Calculated properties

| Formula | Case | Method | Remark | Net Mo growth per cycle (100 °C) [atoms/nm²] |
|---|---|---|---|---|
| thermal ALD of Mo on Mo(110) from Mo(PF3)6, then HI, then H2 | doses: 10 Pa for 2 s then 100 Pa for 10 s then 100 Pa for 10 s, with 5 s purges | a mean-field microkinetic model on r²SCAN+rVV10//rev-vdW-DF2 (worse than guessing on published processes) | this model missed its lab check; no growth of Mo, with solid MoI2 favoured; that may be false, as this functional puts deposition too far uphill | 0.00 |